Simulation summary

According to rev-vdW-DF2, MoO2Cl2(ads) on C2H5-precovered Mo(110) with a C2H5 areal density of 3.6 × 10^14 cm⁻² (in-plane cell area 1.12 nm²) (remark: it may split as it lands) has a minimum Mo(ads)-Mo(surf) bond distance of 2.35 Å, a nearest surface Mo distance from adsorbate Cl of 2.61 Å, a nearest surface Mo distance from adsorbate O of 2.10 Å, a d_max(Mo-Cl) within the adsorbate of 2.69 Å and a d_max(Mo-O) within the adsorbate of 2.06 Å.
According to rev-vdW-DF2, Mo(N(CH3)2)4(NH) adsorbed on Mo/N-terminated β-Mo2N(001) has a minimum Mo(ads)-Mo(surf) bond distance of 2.92 Å, a nearest surface Mo distance from adsorbate N of 2.01 Å, a nearest surface Mo distance from adsorbate H of 2.17 Å, a d_max(Mo-N) within the adsorbate of 2.48 Å and a d_max(C-N) within the adsorbate of 1.47 Å.